Computed values

* GdPd2Cd (P63/mmc): DFT (r2SCAN) Cd 4d orbital occupancy per atom 9.9, E_F-referenced center of mass of the occupied Cd 4d partial DOS -9.05 eV
* Bi6ZnP2O14F2 (C2/c): DFT (r2SCAN) Bi 6s orbital occupancy per atom 1.8, occupied Bi 6s band center relative to the valence band maximum -8.07 eV, Bi 6p orbital occupancy per atom 1.3, occupied Bi 6p band center relative to the valence band maximum -3.32 eV, Zn 3d orbital occupancy per atom 9.9, occupied Zn 3d band center relative to the valence band maximum -4.14 eV
* Au2ZnBi (P2_1/m): DFT (r2SCAN) Au 5d orbital occupancy per atom 9.7, E_F-referenced center of mass of the occupied Au 5d partial DOS -4.87 eV, Zn 3d orbital occupancy per atom 10, E_F-referenced center of mass of the occupied Zn 3d partial DOS -7.65 eV, Bi 6s orbital occupancy per atom 2.0, E_F-referenced center of mass of the occupied Bi 6s partial DOS -11.09 eV
* V4Mo2Ga3C3 (C2/c): DFT (r2SCAN) V 3d orbital occupancy per atom 3.9, E_F-referenced center of mass of the occupied V 3d partial DOS -2.74 eV, Mo 4d orbital occupancy per atom 5.2, E_F-referenced center of mass of the occupied Mo 4d partial DOS -3.59 eV, Ga 4s orbital occupancy per atom 1.1, E_F-referenced center of mass of the occupied Ga 4s partial DOS -6.83 eV
* CsHgF2 (P21/c): DFT (r2SCAN) Cs 5p orbital occupancy per atom 6.0, occupied Cs 5p band center relative to the valence band maximum -6.76 eV, Hg 5d orbital occupancy per atom 9.9, occupied Hg 5d band center relative to the valence band maximum -5.24 eV, F 2p orbital occupancy per atom 5.8, occupied F 2p band center relative to the valence band maximum -2.50 eV
* AlCrNbO6 (P4_2nm): r²SCAN+U Al 3p orbital occupancy per atom 0.6, occupied Al 3p band center relative to the valence band maximum -4.65 eV, Cr 3d orbital occupancy per atom 3.9, occupied Cr 3d band center relative to the valence band maximum -3.18 eV, Nb 4d orbital occupancy per atom 2.4, occupied Nb 4d band center relative to the valence band maximum -4.47 eV
* C4H10N4O2 (C2/c): r²SCAN+rVV10 N 2p orbital occupancy per atom 2.6, occupied N 2p band center relative to the valence band maximum -5.06 eV
* PuPdIn (P63/mmc): DFT (r2SCAN) Pu 6d orbital occupancy per atom 2.5, E_F-referenced center of mass of the occupied Pu 6d partial DOS -2.67 eV, Pu 5f orbital occupancy per atom 5.4, E_F-referenced center of mass of the occupied Pu 5f partial DOS -1.13 eV, Pd 4d orbital occupancy per atom 9.2, E_F-referenced center of mass of the occupied Pd 4d partial DOS -3.04 eV
* BaRhSb (P2_13): r²SCAN+rVV10 Ba 5p orbital occupancy per atom 6.0, E_F-referenced center of mass of the occupied Ba 5p partial DOS -13.71 eV, Rh 4d orbital occupancy per atom 8.7, E_F-referenced center of mass of the occupied Rh 4d partial DOS -2.09 eV, Sb 5s orbital occupancy per atom 1.7, E_F-referenced center of mass of the occupied Sb 5s partial DOS -9.57 eV
* BaAg2SiTeSe3 (P1): r²SCAN+rVV10 Ag 4d orbital occupancy per atom 9.9, occupied Ag 4d band center relative to the valence band maximum -4.53 eV, Ba 5p orbital occupancy per atom 6.0, occupied Ba 5p band center relative to the valence band maximum -13.98 eV, Si 3p orbital occupancy per atom 2.3, Te 5s orbital occupancy per atom 1.8
* Au6Al2Sn (C2/m): DFT (r2SCAN) Au 5d orbital occupancy per atom 9.7, E_F-referenced center of mass of the occupied Au 5d partial DOS -4.91 eV, Al 3p orbital occupancy per atom 2.4, E_F-referenced center of mass of the occupied Al 3p partial DOS -4.17 eV, Sn 5s orbital occupancy per atom 1.7, E_F-referenced center of mass of the occupied Sn 5s partial DOS -7.38 eV
* Zr3Co2 (C2/m): DFT (r2SCAN) Zr 4d orbital occupancy per atom 3.1, E_F-referenced center of mass of the occupied Zr 4d partial DOS -1.95 eV, Co 3d orbital occupancy per atom 7.8, E_F-referenced center of mass of the occupied Co 3d partial DOS -2.08 eV
* C12H8O10P2W2 (P-1): r²SCAN+rVV10 P 3p orbital occupancy per atom 3.1, occupied P 3p band center relative to the valence band maximum -4.02 eV, O 2p orbital occupancy per atom 4.4, occupied O 2p band center relative to the valence band maximum -6.29 eV
* Ba2Pd6AuSb (C2/m): DFT (r2SCAN) Sb 5s orbital occupancy per atom 1.6, E_F-referenced center of mass of the occupied Sb 5s partial DOS -10.18 eV, Sb 5p orbital occupancy per atom 3.5, E_F-referenced center of mass of the occupied Sb 5p partial DOS -3.65 eV
* PbGa2I2Br2 (C2/m): r²SCAN+rVV10 Pb 6s orbital occupancy per atom 2.0, occupied Pb 6s band center relative to the valence band maximum -7.08 eV, Pb 6p orbital occupancy per atom 1.5, Ga 4s orbital occupancy per atom 1.9, occupied Ga 4s band center relative to the valence band maximum -3.21 eV, Ga 4p orbital occupancy per atom 1.0
* YAgZnGa2 (I-4m2): DFT (r2SCAN) Ga 4s orbital occupancy per atom 1.2, E_F-referenced center of mass of the occupied Ga 4s partial DOS -6.94 eV, Ga 4p orbital occupancy per atom 2.8, E_F-referenced center of mass of the occupied Ga 4p partial DOS -2.81 eV
* Rh2PdSb (I4/mmm): DFT (r2SCAN) Sb 5p orbital occupancy per atom 3.1, E_F-referenced center of mass of the occupied Sb 5p partial DOS -4.89 eV
* Zn2Fe3VO8 (C2/m): r²SCAN+U Zn 3d orbital occupancy per atom 9.9, occupied Zn 3d band center relative to the valence band maximum -5.84 eV, Fe 3d orbital occupancy per atom 5.7, occupied Fe 3d band center relative to the valence band maximum -6.94 eV, V 3d orbital occupancy per atom 3.1, occupied V 3d band center relative to the valence band maximum -2.41 eV
* BaCoSi2 (R-3m): DFT (r2SCAN) Ba 5p orbital occupancy per atom 5.9, E_F-referenced center of mass of the occupied Ba 5p partial DOS -13.72 eV, Co 3d orbital occupancy per atom 8.1, E_F-referenced center of mass of the occupied Co 3d partial DOS -1.90 eV, Si 3p orbital occupancy per atom 3.2, E_F-referenced center of mass of the occupied Si 3p partial DOS -3.64 eV
* Y4PdIn (F-43m): DFT (r2SCAN) Y 4d orbital occupancy per atom 2.0, E_F-referenced center of mass of the occupied Y 4d partial DOS -1.47 eV, Pd 4d orbital occupancy per atom 9.2, E_F-referenced center of mass of the occupied Pd 4d partial DOS -3.76 eV, In 5s orbital occupancy per atom 1.1, E_F-referenced center of mass of the occupied In 5s partial DOS -5.74 eV
* Zr3BTe (Cmcm): DFT (r2SCAN) Te 5p orbital occupancy per atom 4.2, E_F-referenced center of mass of the occupied Te 5p partial DOS -4.82 eV
* Pd12InBi3 (P4/mmm): DFT (r2SCAN) Pd 4d orbital occupancy per atom 9.3, E_F-referenced center of mass of the occupied Pd 4d partial DOS -2.93 eV, In 5s orbital occupancy per atom 1.2, E_F-referenced center of mass of the occupied In 5s partial DOS -6.12 eV, In 5p orbital occupancy per atom 1.9, E_F-referenced center of mass of the occupied In 5p partial DOS -3.97 eV
* K2DyBiTe4 (P2/m): r²SCAN+rVV10 Te 5s orbital occupancy per atom 1.8, occupied Te 5s band center relative to the valence band maximum -9.88 eV, Te 5p orbital occupancy per atom 4.8, occupied Te 5p band center relative to the valence band maximum -1.39 eV
* CsNa2Au3Sb2 (R-3m): r²SCAN+rVV10 Cs 5p orbital occupancy per atom 6.0, occupied Cs 5p band center relative to the valence band maximum -9.21 eV, Au 5d orbital occupancy per atom 9.8, occupied Au 5d band center relative to the valence band maximum -4.29 eV, Sb 5s orbital occupancy per atom 1.7, occupied Sb 5s band center relative to the valence band maximum -9.12 eV
* inverse spinel NiFe2O4 (Imma): r²SCAN+U Ni 3d orbital occupancy per atom 8.2, occupied Ni 3d band center relative to the valence band maximum -2.71 eV, Fe 3d orbital occupancy per atom 5.7, occupied Fe 3d band center relative to the valence band maximum -5.90 eV, O 2p orbital occupancy per atom 5.2, occupied O 2p band center relative to the valence band maximum -3.47 eV
* La6PtSe3S2 (C2/m): r²SCAN+rVV10 La 5d orbital occupancy per atom 2.1, E_F-referenced center of mass of the occupied La 5d partial DOS -3.10 eV, La 4f orbital occupancy per atom 0.2, E_F-referenced center of mass of the occupied La 4f partial DOS -2.69 eV, Pt 5d orbital occupancy per atom 8.8, E_F-referenced center of mass of the occupied Pt 5d partial DOS -3.72 eV
* Y3Rh4Ge4 (Immm): DFT (r2SCAN) Ge 4p orbital occupancy per atom 2.9, E_F-referenced center of mass of the occupied Ge 4p partial DOS -3.39 eV
* PdCu12Au3 (P4/mmm): DFT (r2SCAN) Pd 4d orbital occupancy per atom 9.5, E_F-referenced center of mass of the occupied Pd 4d partial DOS -3.17 eV, Cu 3d orbital occupancy per atom 9.8, E_F-referenced center of mass of the occupied Cu 3d partial DOS -2.70 eV, Au 5d orbital occupancy per atom 9.7, E_F-referenced center of mass of the occupied Au 5d partial DOS -5.28 eV
* La2NiAs2 (P6_3/mmc): DFT (r2SCAN) La 5d orbital occupancy per atom 2.0, La 4f orbital occupancy per atom 0.2, E_F-referenced center of mass of the occupied La 4f partial DOS -1.64 eV, Ni 3d orbital occupancy per atom 8.9, E_F-referenced center of mass of the occupied Ni 3d partial DOS -1.42 eV, As 4s orbital occupancy per atom 1.5
* ScTi3Ga3 (P6_3/m): DFT (r2SCAN) Sc 3d orbital occupancy per atom 2.0, E_F-referenced center of mass of the occupied Sc 3d partial DOS -1.86 eV, Ti 3d orbital occupancy per atom 2.9, E_F-referenced center of mass of the occupied Ti 3d partial DOS -1.37 eV, Ga 4s orbital occupancy per atom 1.1, E_F-referenced center of mass of the occupied Ga 4s partial DOS -6.76 eV
* La3SiN (Pnma): r²SCAN+rVV10 La 5d orbital occupancy per atom 1.9, E_F-referenced center of mass of the occupied La 5d partial DOS -1.99 eV, La 4f orbital occupancy per atom 0.2, E_F-referenced center of mass of the occupied La 4f partial DOS -2.08 eV, Si 3p orbital occupancy per atom 2.9, E_F-referenced center of mass of the occupied Si 3p partial DOS -1.89 eV
* Pu2Al3Ge (R-3m): DFT (r2SCAN) Ge 4s orbital occupancy per atom 1.2, E_F-referenced center of mass of the occupied Ge 4s partial DOS -8.68 eV, Ge 4p orbital occupancy per atom 2.7, E_F-referenced center of mass of the occupied Ge 4p partial DOS -3.30 eV